{"compound": "Ag2GeS3 (100)/hexagonal MoTe2 (0001) stack", "method": "r2SCAN+rVV10 with HSE06 band edges", "valence offset (film less substrate) [eV]": -0.728, "conduction offset (film less substrate) [eV]": -0.316}
{"compound": "Nb3Te (100) contact to polar orthorhombic ZrO2 (100), coincidence cell 2", "method": "r2SCAN+rVV10 with HSE06 band edges", "remark": "this method failed a lab check: a barrier's change between two metals on one substrate", "electron barrier [eV]": 0.902, "hole barrier [eV]": 4.60}
{"compound": "Ag (111) on BaF2 (111)", "method": "r2SCAN+rVV10", "remark": "this method failed a lab check: work of separation", "work of separation [J/m²]": 0.425}
{"compound": "Cu (110) contact to Bi2O2Se (112)", "method": "r2SCAN+rVV10 with HSE06 band edges", "remark": "this method failed a lab check: a barrier's change between two metals on one substrate", "electron barrier [eV]": -0.425, "hole barrier [eV]": 1.37}
{"compound": "PtSSe on HfSe2", "method": "r2SCAN+rVV10", "binding energy [meV/Å²]": 14.4, "spacing [Å]": 3.46, "interface dipole [eV]": -0.0334}
{"compound": "Ag (111) contact to Ca2Ge (100)", "method": "r2SCAN+rVV10 with HSE06 band edges", "remark": "this method failed a lab check: a barrier's change between two metals on one substrate", "electron barrier [eV]": 0.472, "hole barrier [eV]": 0.223}
{"compound": "MgF2 (101) on ZnAs (001)", "method": "r2SCAN+rVV10", "work of separation [J/m²]": 0.291, "shortest distance across [Å]": 2.16, "interface dipole [eV]": -0.188}
{"compound": "GaSb (111)A on rhombohedral Al2O3 (0001)", "method": "r2SCAN+rVV10", "work of separation [J/m²]": 0.856, "shortest distance across [Å]": 2.18, "interface dipole [eV]": 1.27}
{"compound": "amorphous SiO2–HfO2 dielectric stack incorporating a layer of W–Zr–O with cation fractions of 75% W and 25% Zr", "method": "DFT (r2SCAN)", "remark": "a learned potential made the glass", "threshold shift [V]": -0.343, "added thickness [Å]": 4.00, "energy per cation from its crystalline oxide [eV]": 0.189}
{"compound": "Cmcm Ca3VN3(100) on C2/c BiVO4(010)", "method": "r2SCAN+rVV10", "work of separation [J/m²]": 1.42, "shortest distance across [Å]": 2.25, "interface dipole [eV]": -2.85}
{"compound": "P6/mmm HfB2(10-11) on F-43m ScAuSn(110)", "method": "r2SCAN+rVV10 with HSE06 band edges", "remark": "this method failed a lab check: a barrier's change between two metals on one substrate", "electron barrier [eV]": 0.275, "hole barrier [eV]": -0.120}
{"compound": "Bi2Te2S on PtSe2", "method": "r2SCAN+rVV10 with HSE06 band edges", "electron barrier from the lower sheet into the upper [eV]": -0.786}
{"compound": "Pt (001) on top of corundum-structured In2O3 (0001)", "method": "r2SCAN+rVV10", "spacing [Å]": 1.20}
{"compound": "PdSi (101) on YOF (0001), coincidence cell 2", "method": "r2SCAN+rVV10", "shortest distance across [Å]": 2.52, "interface dipole [eV]": 0.370}
{"compound": "Pm-3m HoHg(110) on R-3c IrF3(01-12)", "method": "r2SCAN+rVV10", "shortest distance across [Å]": 2.16, "interface dipole [eV]": -3.26}
{"compound": "Pb (110) on PbO (100)", "method": "r2SCAN+rVV10", "remark": "this method failed a lab check: work of separation", "work of separation [J/m²]": 0.353}